Computed values

ωB97M-V//PBE0-D3(BJ) in PySCF run on gas-phase reaction Al(EtCp)(CH3)2 → Al(EtCp) + C2H6 (remark: not checked against measurements) finished: 298 K enthalpy of reaction = 51.7 kJ/mol
ωB97M-V//r2SCAN+rVV10 run on (110) facet of CuI, reaction Cu* + I* + pyridine(g) → Cu vacancy + CuI(py)(g) (py = pyridine) at a top Cu atom (originally bonded to 3 I), 1.52 nm² slab cell (remark: not checked against measurements; includes a rearrangement of the surface; the vacancy's form may be peculiar to r2SCAN+rVV10) finished: overall reaction energy per atom removed = 2.15 eV
ωB97M-V//ωB97X-D3(BJ) run on C2H3Cl⁻(g, loosely bound complex) → CH2CCl(g) + H⁻(g), parent molecule: chloroethylene (remark: not checked against measurements; the ion is at best metastable) finished: 0 K dissociation energy = 3.74 eV
DFT-HSE06 run on N on O's site in amorphous In-Ga-Zn oxide (In:Ga:Zn = 1:4:1), at an O site originally bonded to Ga at 1.82 Å, Ga at 2.03 Å, Ga at 2.18 Å, In at 2.34 Å (remark: a learned potential made the glass; not checked against measurements, and a related check on crystals missed; one site in one model) finished: ε(+/−) − Ev = 1.67 eV